DFT results

crystal & symmetry & functional & remark & result \\
\hline
LiAg2Al & Fm-3m & r²SCAN + SOC + Boltzmann transport & the same calculation in r2SCAN missed its lab check & electron mean free path at 295 K, ρλ/ρ$_{ph}$ 18.3 nm; current-weighted average mean free path of electrons at 295 K 19.1 nm \\
Zr$_2$Al & I4/mcm & r²SCAN + Boltzmann transport & this method missed its lab check; the mean free path is too short for Boltzmann transport to be reliable & electron mean free path in the a direction at 295 K, as the ρλ product over the electron-phonon resistivity 2.93 nm; electron mean free path in the c direction at 295 K, as the ρλ product over the electron-phonon resistivity 3.04 nm; electron mean free path along [100], weighted by contribution to the current, at 295 K 3.17 nm; electron mean free path along [001], weighted by contribution to the current, at 295 K 3.48 nm \\
fcc Ir & Fm-3m & PBEsol + Boltzmann transport & - & electron mean free path at 295 K, ρλ/ρ$_{ph}$ 8.65 nm; current-weighted average mean free path of electrons at 295 K 9.30 nm \\
tetragonal tin monophosphide & - & r²SCAN + SOC + Boltzmann transport & the same calculation in r2SCAN missed its lab check & electron mean free path in the a direction at 295 K, as the ρλ product over the electron-phonon resistivity 14.9 nm; electron mean free path in the c direction at 295 K, as the ρλ product over the electron-phonon resistivity 14.9 nm; electron mean free path along [100], weighted by contribution to the current, at 295 K 15.5 nm; electron mean free path along [001], weighted by contribution to the current, at 295 K 14.2 nm \\
half-Heusler MgPtSb & F$\bar{4}$3m & r²SCAN + Boltzmann transport & this method missed its lab check & electron mean free path at 295 K, ρλ/ρ$_{ph}$ 9.91 nm; current-weighted average mean free path of electrons at 295 K 10.5 nm \\
hexagonal tungsten monocarbide & - & r²SCAN + Boltzmann transport & this method missed its lab check & electron mean free path in the a direction at 295 K, as the ρλ product over the electron-phonon resistivity 21.0 nm; electron mean free path in the c direction at 295 K, as the ρλ product over the electron-phonon resistivity 25.1 nm; electron mean free path along [100], weighted by contribution to the current, at 295 K 24.1 nm; electron mean free path along [001], weighted by contribution to the current, at 295 K 27.8 nm \\
LuPd$_2$Si$_2$ & I4/mmm & PBEsol + Boltzmann transport & the same calculation in r2SCAN missed its lab check & electron mean free path in the a direction at 295 K, as the ρλ product over the electron-phonon resistivity 6.11 nm; electron mean free path in the c direction at 295 K, as the ρλ product over the electron-phonon resistivity 7.64 nm; electron mean free path along [100], weighted by contribution to the current, at 295 K 7.27 nm; electron mean free path along [001], weighted by contribution to the current, at 295 K 8.33 nm \\
CaPd$_5$ & P6/mmm & PBEsol + Boltzmann transport & the same calculation in r2SCAN missed its lab check & electron mean free path in the a direction at 295 K, as the ρλ product over the electron-phonon resistivity 6.03 nm; electron mean free path in the c direction at 295 K, as the ρλ product over the electron-phonon resistivity 4.65 nm; electron mean free path along [100], weighted by contribution to the current, at 295 K 7.18 nm; electron mean free path along [001], weighted by contribution to the current, at 295 K 5.21 nm \\
bcc wolfram & - & RPBE + Boltzmann transport & - & electron mean free path at 295 K, ρλ/ρ$_{ph}$ 15.7 nm; current-weighted average mean free path of electrons at 295 K 17.6 nm \\
Mg2Cu3Si & P63/mmc & PBEsol + Boltzmann transport & the same calculation in r2SCAN missed its lab check & electron mean free path in the a direction at 295 K, as the ρλ product over the electron-phonon resistivity 20.6 nm; electron mean free path in the c direction at 295 K, as the ρλ product over the electron-phonon resistivity 21.7 nm; electron mean free path along [100], weighted by contribution to the current, at 295 K 22.5 nm; electron mean free path along [001], weighted by contribution to the current, at 295 K 22.2 nm \\